At the PET-MAD-S 1.6 (machine-learned potential) level, CaHg5 in F-43m shows a cell volume per atom of 26.8 Å^3/atom. According to MACE-MPA-0 (machine-learned potential), Pb2Mg2SeTe3 in Pmmm has a cell volume per atom of 30.1 Å^3/atom. At the r2SCAN level, Au8S in F-43m (under 6 GPa) shows a cell volume per atom of 18.8 Å^3/atom. According to PBE, LiLaHfTiO6 in F-43m (at 5 GPa) has a cell volume per atom of 12.4 Å^3/atom.